When the reaction O-H* + MoO2Br2 → O-MoOBr2(OH)* on OH-terminated amorphous Al$_2$O$_3$ (7.2 OH nm⁻²) (simulation cell cross-section 1.11 nm²) is calculated with r²SCAN+rVV10 (remark: one patch of a glass that a learned potential made; the slab has a lower form), the H-O distance at the transition state (a bond that the reaction forms) is 1.06 Å, the Mo-O distance at the transition state (a bond that the reaction forms) is 2.81 Å, the O-H distance at the transition state (a bond that the reaction breaks) is 1.45 Å and the lower bound on the transition state's imaginary frequency is 219 cm-1. When H2 adsorbed on hydroxylated β-Ga2O3(010), with 5.8 terminal OH and 5.8 bridging OH per nm² (coverage 0.73 per nm², intact) is calculated with HSE06-D3//r²SCAN+rVV10 (remark: not checked against measurements), the adsorption energy (negative if bound) is -0.12 eV. We ran rev-vdW-DF2 on oxygen replacing one molybdenum atom 1.7 Å beneath the silicon-terminated (10$\bar{1}$1) face of hexagonal MoSi$_2$ (optimized geometry has O off its nominal site) (remark: this method missed its lab check on pure metals; metastable, as the impurity lies lower away from the site) and found that its substitution energy (O taken from gaseous H2O minus H2, Mo returned to solid Mo) is 1.64 eV and its segregation energy (from the like site 4.6 Å deep, negative if this site is favored) is -1.38 eV. We ran r²SCAN+rVV10 on a Ru atom (bonded to 7 C, and to 3 Ru of the surface) of intact adsorbed tricarbonyl(1,3-cyclohexadiene)ruthenium on Ru(0001) slab with an ordered (2×2) overlayer of O adatoms in threefold hcp positions (¼ monolayer) (coverage 0.99 × 10¹⁴ cm⁻²) and found that its shortest bond length Ru-C is 1.95 Å, its longest bond length Ru-C is 2.24 Å, its shortest bond length Ru-Ru (to the surface) is 2.72 Å, its longest bond length Ru-Ru (to the surface) is 2.74 Å and its height above the adsorbate-free surface's top heavy atom is 1.3 Å. When N on O's site in a stack of amorphous HfO$_2$ between TiN(001) electrodes (N = 8.6×10¹³ cm⁻², 2.4 Å from the electrode's outermost plane at interface 1, site with 2 Hf and 1 Ti bonds) is calculated with LAK (remark: one site in one model; includes another atom's leaving its site), the number of Bader electrons that the electrode gains from the defect is -0.43 and the Bader charge of the N atom is -1.79 e. When the reaction BuCCH → C6H9* + H* (by C-H scission, opening one of the surface's Si-N bonds; BuCCH = 1-hexyne) on amorphous Si$_3$N$_4$ surface with 4.3 NH$_2$ nm⁻² and 4.3 NH nm⁻² (at a gas pressure of 10 Pa, in a 1.16 nm² simulation cell) is calculated with transition-state theory on rev-vdW-DF2//r²SCAN+rVV10 (remark: this method missed its lab check on sticking probabilities; its edge-sharing tetrahedra may be unusually reactive; one patch of a glass that a learned potential made; the slab has a lower form), the Arrhenius activation energy of the reaction from the adsorbed state (250 °C) is 1.58 eV, the log10 of the rate constant of the reaction from the adsorbed state in s⁻¹ (250 °C) is -3.1, the log10 of the reverse rate constant in s⁻¹ (250 °C) is 0.1 and the log10 of the forward rate per site in s⁻¹, ignoring the reverse reaction (250 °C) is -10.1. We ran RPBE on rescaled r²SCAN geometries on an isolated 1.12 nm thick (10$\bar{1}$0) slab of MoP (P$\bar{6}$m2) (asymmetric slab of 8 atomic layers, P-terminated top surface, T = 300 K, transport along [0001]) (remark: not checked against measurements) and found that its ballistic conductance per width is 8.44 G₀/nm, its ballistic conductance per cross-sectional area is 0.580 ×10¹⁵ S/m², its ratio to the bulk's ballistic conductance per area is 0.787 and its ratio to the bulk's conductivity (at the same constant relaxation time) is 0.426. When C on O's site in Dy2O3 (Ia-3) is calculated with HSE06 (remark: a further charge may be stable), the highest stable charge is 4 e and the lowest stable charge is -2 e. We ran r2SCAN on an O atom (bonded to 3 In and 1 Ga; 3.18 Å from the defect) at interstitial H (charge -1; as a hydroxyl; nearest metals Zn at 2.5 Å, Zn at 2.6 Å, In at 2.6 Å, In at 2.8 Å and Ga at 2.9 Å) in a-InGaZnO$_4$ (remark: not checked against measurements; a learned potential made the glass; metals trap two of the electrons, and in HSE06 such forms are almost never as stable as charge +1; includes a lasting rearrangement of the glass; without the cell's charged background, about 0.2 eV higher per unit of positive charge; with the core hole its sign may differ) and found that its initial-state O 1s binding-energy shift (relative to its element's mean in the defect-free film) is 0.26 eV and its initial-state O 1s binding-energy shift (relative to the same atom without the defect) is -0.11 eV. When the elementary step Si$_2$H$_6$(ads) + F(ads) → SiH$_3$SiH$_2$(ads) + HF(ads) on C54-TiSi$_2$(111) with Si termination is calculated with optB88-vdW//rev-vdW-DF2 (remark: not checked against measurements), the reaction energy (each species adsorbed separately) is 0.90 eV. When Si substituting for Cu at the metastable form of the coincidence interface of Al-terminated θ-CuAl2(001) with Ta-terminated WC-type TaN(0001) (substituting for Cu 2.8 Å from the interface plane, one solute atom per 1.08 nm², matched at 3:15 surface cells, rotated by 15°, TaN strained by 0.1% and -3.7%) is calculated with r2SCAN (remark: not checked against measurements; an idealized interface, with no sites tried inside the TaN; the clean interface may be only metastable), the segregation energy from a substitutional site in bulk CuAl2 (negative if bound) is 0.06 eV. When a WSe$_2$-on-WSe$_2$-on-MoSe$_2$ trilayer whose layers occupy AbA, BaB and AbA sites (anion positions in capital letters, lowest plane first, strained to remove the lattice mismatch) is calculated with rev-vdW-DF2 (remark: not checked against measurements), the spacing between the facing atomic planes of layers 1 and 2 (from the bottom) is 3.168 Å and the spacing between the facing atomic planes of layers 2 and 3 (from the bottom) is 3.175 Å. When dissociative ionization of gaseous CH$_2$FCF$_3$ into CF$_3$CH$_2$ + F⁺ + 2 e⁻ by electron impact (parent molecule: 1,1,1,2-tetrafluoroethane) is calculated with r²SCAN-D4//ωB97X-D3(BJ), the thermochemical threshold energy at 0 K is 22.04 eV. When the fragmentation of gaseous IrI(CO)2⁺ to Ir(CO)2⁺ and a neutral I atom is calculated with ωB97M-V//ωB97X-D3(BJ) (remark: not checked against measurements; a ground state's spin is unsure), the dissociation energy at 0 K is 2.17 eV. We ran r2SCAN on scandium-doped HfO$_2$ in the polar Pca2_1 phase, Sc on 12.5% of cation sites with compensating V_O on 3.12% of O sites (zero stress, single Hf$_{28}$Sc$_4$O$_{62}$ SQS, homogeneous polarization switching via Pbcm, O ions crossing the cation planes) (remark: not checked against measurements) and found that its switching barrier is 170.8 meV per formula unit, its energy of the reversed state relative to the start, with the dopants left in place is 7.2 meV per formula unit and its spontaneous polarization (half the charge switched along c) is 70.4 μC/cm². We ran binary-encounter-Bethe (BEB) theory on Hartree-Fock orbitals with an ωB97M-V threshold on gaseous SiMe(NEt2) (name: (diethylamido)(methyl)silicon) (remark: not checked against measurements) and found that its total electron-impact ionization cross section at 8 eV is 0.0324 Å², its total electron-impact ionization cross section at 10 eV is 0.701 Å², its total electron-impact ionization cross section at 12 eV is 1.53 Å², its total electron-impact ionization cross section at 15 eV is 3.12 Å², its total electron-impact ionization cross section at 20 eV is 7.31 Å² and its total electron-impact ionization cross section at 30 eV is 13.4 Å². When a C atom (bonded to 2 O and C, and to W of the surface) of intact adsorbed acetic acid on clean W(110) (coverage 0.88 × 10¹⁴ cm⁻²) is calculated with PBEsol ΔSCF on r²SCAN+rVV10 geometries (remark: its lab check passed, but had no case like this; at best metastable, as a reacted form is lower), the core-level C 1s binding energy (from the Fermi level, calibrated to one measured line) is 286.65 eV. We ran r²SCAN on HSE06 geometries on Fe on the Si site (FeSi) in 4H-SiC (4H polytype, charge -1, spin 5/2, on the hexagonal site of Si, about C3v symmetry, nucleus: Si with 4 C at 1.85 to 1.89 Å, 3.09 Å from the atom with the most spin, mean of 3 alike) (remark: the isotropic part lacks core polarization) and found that its isotropic ²⁹Si hyperfine coupling a is -4.84 MHz and its axial ²⁹Si hyperfine coupling b (A∥ = a + 2b) is -0.60 MHz. We ran transition-state theory with Eckart tunneling on PW6B95-D3(BJ)//ωB97X-D3(BJ) on the gas-phase ligand exchange MoO2I2 + SiH2Cl2 → MoO2ClI + SiH2ClI (remark: not checked against measurements) and found that its log10 of the rate constant in cm³ molecule⁻¹ s⁻¹ (100 °C, high-pressure limit) is -29.4, its log10 of the rate constant in cm³ molecule⁻¹ s⁻¹ (200 °C, high-pressure limit) is -26.4, its log10 of the rate constant in cm³ molecule⁻¹ s⁻¹ (300 °C, high-pressure limit) is -24.4 and its log10 of the rate constant in cm³ molecule⁻¹ s⁻¹ (400 °C, high-pressure limit) is -22.9. When Gd-doped monoclinic HfO$_2$ (P21/c) with Gd on 12.5% of cation sites and charge-compensating vacancies on 3.12% of O sites (polar-phase (001) in-plane lattice, ε$_∥$ = -2%, this phase in its lowest-energy epitaxial orientation, single quasirandom Hf$_{28}$Gd$_4$O$_{62}$ supercell) is calculated with r²SCAN+rVV10 (remark: not checked against measurements), the shortest edge of the pseudocubic cell is 4.964 Å, the middle edge of the pseudocubic cell is 5.151 Å and the longest edge of the pseudocubic cell is 5.385 Å. We ran r2SCAN on an O atom (neighbours Ga at 1.85 Å (which has 4 O), In at 2.14 Å (5 O), In at 2.16 Å (4 O), In at 2.62 Å (6 O); 2.67 Å from the defect) at interstitial H (charge -1; as H on metal; nearest metals In at 1.9 Å, In at 1.9 Å, In at 2.9 Å, Zn at 3.3 Å and Ga at 3.4 Å) in amorphous phase of In-Ga-Zn-O with 2:1:1 cation stoichiometry (remark: not checked against measurements; a learned potential made the glass; usually not the lowest form at this charge; without the cell's charged background, about 0.2 eV higher per unit of positive charge; with the core hole its sign may differ) and found that its initial-state O 1s binding-energy shift (relative to its element's mean in the defect-free film) is 0.10 eV and its initial-state O 1s binding-energy shift (relative to the same atom without the defect) is 0.64 eV. When Li$_2$CuSn$_2$ (I4$_1$/amd) (r2SCAN-relaxed structure) is calculated with r²SCAN + SOC, the product ρλ of resistivity and mean free path (constant mean free path, along a) is 16.6 ×10⁻¹⁶ Ω m², the product ρλ of resistivity and mean free path (constant mean free path, along c) is 20.4 ×10⁻¹⁶ Ω m² and the product ρλ of resistivity and mean free path (constant mean free path, from the conductivity's mean over directions) is 17.7 ×10⁻¹⁶ Ω m². When the band of the scissor of CH2 bonded to C and N (mixed with the antisymmetric deformation of CH3 bonded to C; 2 modes per cell) at the reacting site after the step O-H* + O-Hf(NEtMe)3* → (O)2Hf(NEtMe)2* + HNEtMe (earlier: Hf(NEtMe)4 binds at O-H and loses NEtMe as HNEtMe) on amorphous SiO$_2$ surface with 4.1 OH groups per nm² (supercell cross-section 1.5 nm²) is calculated with rev-vdW-DF2 (remark: such values missed their lab check in r2SCAN+rVV10; one small patch, and a learned potential made the glass; the product may have lower forms), the harmonic wavenumber (intensity-weighted mean) is 1425 cm-1. We ran B2GP-PLYP-D3(BJ)//ωB97X-D3(BJ) on the gas-phase dissociative ionization e⁻ + NiHBr → NiH⁺ + Br + 2 e⁻ (remark: not checked against measurements) and found that its thermochemical threshold energy at 0 K is 11.36 eV. We ran r²SCAN with HSE06 band edges on F in an interstitial position (F$_{\mathrm{i}}$) in zinc blende BP (remark: a lower state may be missing) and found that its transition level above valence band (+1/0) is 1.13 eV, its transition level below conduction band (+1/0) is 0.83 eV, its transition level above valence band (0/-1) is 1.71 eV and its transition level below conduction band (0/-1) is 0.26 eV. When gaseous NbF5(NH3) is calculated with PBE0-D3(BJ), the shortest Nb-F distance (centre to ligand) is 1.842 Å, the longest Nb-F distance (centre to ligand) is 1.871 Å, the Nb-N distance (centre to ligand) is 2.326 Å, the intrinsic atomic orbital charge on the central Nb is 2.16 e and the Bader charge on the central Nb is 3.13 e. When electron-impact dissociative attachment of CHBr gas forming CH and Br⁻ is calculated with r²SCAN-D4//ωB97X-D3(BJ) (remark: not checked against measurements; a ground state's spin is unsure), the thermochemical threshold energy at 0 K is 0.34 eV. When lanthanum-doped Hf$_{0.5}$Zr$_{0.5}$O$_2$, antipolar orthorhombic phase (Pbca), 6.25% of cation sites doped, 1.56% of oxygen sites vacant as compensation (polar-phase (111) in-plane lattice, ε$_∥$ = -1%, this phase in its lowest-energy epitaxial orientation, single quasirandom Hf$_{15}$Zr$_{15}$La$_2$O$_{63}$ supercell) is calculated with r2SCAN (remark: not checked against measurements), the theoretical band gap (counting any defect levels) is 4.08 eV. We ran transition-state theory on optB88-vdW//r²SCAN+rVV10 on the reaction AsH3 → AsH2* + H* on bare Si0.5Ge0.5(100), with buckled dimers (p(2×2)) (1.22 nm² cell, gas at 10 Pa) (remark: r2SCAN+rVV10 missed its lab check on sticking probabilities; a by-product's leaving isn't counted; a lower path may exist; one random arrangement of the alloy; the product can fall back, so it assumes a further step that takes 1 s) and found that its log10 of the net rate per site in s⁻¹, ignoring competing reactions (150 °C) is 4.4, its log10 of the net rate per site in s⁻¹, ignoring competing reactions (250 °C) is 2.7, its log10 of the net rate per site in s⁻¹, ignoring competing reactions (350 °C) is 0.5 and its log10 of the net rate per site in s⁻¹, ignoring competing reactions (450 °C) is -1.1. When O interstitial in 1:3:6 (In:Ga:Zn) amorphous In-Ga-Zn oxide (at a site where it rests at charge 0 as a peroxide ion, with O bonded to Ga at 2.25 Å, In at 2.27 Å, and O bonded to Ga at 1.92 Å, Zn at 2.03 Å, Zn at 2.27 Å) is calculated with DD-PBE0 (remark: a learned potential made the glass; not checked against measurements, and a related check on crystals missed; a single hole may be bound too weakly; one site in one model), the transition level below conduction band (0/-1) is 1.07 eV, the transition level below conduction band (-1/-2) is 1.74 eV, the transition level above valence band (0/-1) is 2.65 eV and the transition level above valence band (-1/-2) is 1.97 eV. When an ordered monolayer of the sulfonic acid C12H26O3S (R-SO3H → RSO3* + H*, R = dodecyl, H* on a surface anion) on adsorbate-free Cu$_2$O(111) (4.84 molecules/nm², 3 per cell) is calculated with BEEF-vdW on rev-vdW-DF2 geometries (remark: this kind of calculation missed its lab check; such changes were mostly too negative; a non-stoichiometric surface may be more stable; not every molecule is bonded to the surface; protons moved, so the layer isn't quite the equation's product; includes a rearrangement of the surface), the change in work function on coating (the step in the vacuum level, with no band bending) is -0.28 eV. When a Cl atom (bonded to 3 F, and to O of the surface) of intact adsorbed ClF3 on amorphous HfO$_2$ with a surface OH density of 6.7 nm⁻² (coverage 0.84 × 10¹⁴ cm⁻²) is calculated with r²SCAN ΔSCF on r²SCAN+rVV10 geometries (remark: not checked against measurements; one small patch, and a learned potential made the glass; at best metastable, as a reacted form is lower; less sure, as electrons probably drifted into a level that the hole pulls down), the core-level Cl 2p3/2 binding-energy shift (relative to Cl bonded to 3 F in gaseous ClF3) is -4.70 eV and the final-state (screening) part of the Cl 2p3/2 shift (relative to Cl bonded to 3 F in gaseous ClF3) is -2.69 eV.